r²SCAN+rVV10 run on K2CaSc2S5 (R3m) finished: total magnetic moment per atom = 0.00 μ_B/atom
PBE run on TlTaB2O6 (Pmn21) finished: total magnetic moment per atom = 0.00 μ_B/atom